Simulation summary

r2SCAN meta-GGA gives GaNiZr (space group No. 189) a density of 7.82 g/cm³, an energy above competing phases of -45 meV/atom, a cohesive energy of 5.09 eV/atom and a states at Fermi level of 0.29 per eV per atom. r2SCAN meta-GGA gives GaAu$_{2}$SrSi (space group No. 129) a calculated band gap of 0.00 eV. r2SCAN meta-GGA gives aluminogermanate sodalite Al$_{3}$Li$_{4}$Ge$_{3}$O$_{12}$I a net magnetic moment of 0.00 μB/atom. Boltzmann equation in PET-MAD (on a structure that the potential relaxed and DFT didn't) gives ZnLaAsO (space group No. 166) (temperature: 300) a free path beyond which half of the heat is carried at 300 K by the Boltzmann equation in a learned potential of 51.0 nm. r2SCAN+rVV10 gives WLiO$_{2}$N (space group No. 9) a density of 7.49 g/cm³, an energy above competing phases of 108 meV/atom and a cohesive energy of 5.86 eV/atom. r2SCAN meta-GGA predicts that Sr$_{2}$N (space group No. 164) has a volume of 29.8 Å³/atom. r2SCAN meta-GGA gives Ru$_{3}$P$_{2}$ (space group No. 224) a volume of 15.7 Å³/atom. r2SCAN meta-GGA gives L12 LuAl3 (space group Pm-3m) a volume of 18.0 Å³/atom.